Computed values

Compound	Symmetry	System	Method	net magnetic moment of the simulation cell (spin only) [μB]	Largest local spin magnetic moment μ_spin [μB]
monoclinic magnesium mercury sulfide (MgHgS₂)	Cm, no. 8	Cu(Mg) defect (site 2 of 2), 1 in 8	r2SCAN+D3(BJ)-ATM	1	0.422
Cu2ZnSnO4	Pmm2	Ga substituting for Zn, 1 in 4	HSE06+D3(BJ)	3	0.716
monoclinic B₅N₂PAs₂	Cm, no. 8	neutral V(N) defect (site 1 of 2), 30-atom cell	MN15-L	1	0.284
CrGaSe3	Cc	Ni substituting for Cr, 1 in 6	rVV10	16	2.951
chalcopyrite CdGeP2	I-42d	Ni substituting for Ge, 1 in 8	DFT (r2SCAN)	2	0.848
orthorhombic barium metatitanate	-	Na(Ti) defect, 1 in 8	AK13	2.999	0.283
monoclinic Ge₂VF₈	C2/m, no. 12	neutral Geᵢ defect, 33-atom cell	rVV10	5	1.426
monoclinic Co₃Se₄O₁₀Cl₂	C2/m, no. 12	neutral Hᵢ defect, 38-atom cell	DFT (r2SCAN)	17	2.624